Calculated properties

Q: What does r2SCAN give for P substituting for Se in Sc4As3Se (Pm-3m) (1 in 4)?
A: The mean density of states in a window of roughly ±0.4 eV centred on EF is 0.228 states/eV per atom.

Task: estimate the HSE06 result for a (11-20) slab of BiSF (P63mc, No. 186) (6.0 Å thick film).
Answer: calculated Eg (direct) 3.285 eV

Task: estimate the PBEsol result for Pb substituting for Sn (5-fold site) in Sr2Rh4Sn3Sb (C222) (1 in 9).
Answer: mean density of states in a window of roughly ±0.4 eV centred on EF 0.559 states/eV per atom

Q: What does PBEsol give for Ru4Co3Ir5 (C2, No. 5)?
A: The enthalpy of formation is 0.0 eV atom⁻¹.

Q: What does MACE-MPA-0 (machine-learned potential) give for neutral antisite silver on the tin sublattice (Ag_Sn) (site 2 of 2) in AgSn2Sb3 (Cc, No. 9) (36-atom supercell, referenced to the pure elements)?
A: The formation energy is 0.3 eV.

Task: estimate the DD-r2SCANH result for substitutional carbon on the nitrogen site (C_N) (next to 4 Sc and 2 Y) in YSc2N3 (Pmmn, No. 59) (x_C = 2.78%) (remark: doubtful: the run may have ended in a false, metastable or unconverged electronic or spin state).
Answer: calculated widest DOS gap near the Fermi level EF 0.544 eV, calculated E_LUMO − E_HOMO 0.000 eV, net μ_spin per cell 0.500 μ_B and largest local spin magnetic moment μ_spin 0.132 μ_B

Q: What does PBEsol give for neutral interstitial indium (In_i) in RbNiInCl6 (P312, No. 149) (27-site supercell)?
A: The net μ_spin per cell is 5 μ_B and the largest local spin magnetic moment μ_spin is 1.302 μ_B.

Q: What does HSE06 give for a neutral vacancy on the titanium sublattice (V_Ti) in Zr2TiIn (P4/mmm, No. 123) (32-site supercell)?
A: The mean density of states in a window of roughly ±0.4 eV centred on EF is 0.825 states/eV per atom.

Task: estimate the PET-MAD-S 1.6 (machine-learned potential) result for a (010) slab of ordered Rb0.5K0.5C (Pnma, No. 62) (8.6 Å thick film).
Answer: E_surf 0.3 J/m²

Task: estimate the LDA result for a sheet of ScOBr (Pmmn) (2 layers).
Answer: effective mass of electrons 0.99 m_0

Task: estimate the v2-sregTM result for the (101) surface of Nb2Cu (I4/mcm) (5.7 Å film).
Answer: mean density of states in a window of roughly ±0.2 eV centred on EF 1.199 states/eV per atom

Task: estimate the PBEsol result for a (10-10) slab of PtPd2Te6 (R-3, No. 148) (8.1 Å thick film).
Answer: calculated VBM–CBM gap 0.0 eV

Task: estimate the r2SCAN+rVV10 result for the (001) surface of Co3Si (Cmcm) (10.9 Å film).
Answer: vacuum work function 4.9 eV

Q: What does MACE-MPA-0 (machine-learned potential) give for Mo substituting for Hf in Sc4Hf3TaN8 (R-3m) (1 in 6)?
A: The substitutional energy is 3.1 eV.

Task: estimate the PBEsol result for a (10-10) slab of RuAl6Si2 (P-62m, No. 189) (11.7 Å thick film).
Answer: mean density of states in a window of roughly ±0.2 eV centred on EF 0.262 states/eV per atom

Task: estimate the r2SCAN result for Sc4IrNi2Cu (R-3m, No. 166).
Answer: mean density of states in a window of roughly ±0.4 eV centred on EF 0.564 states/eV per atom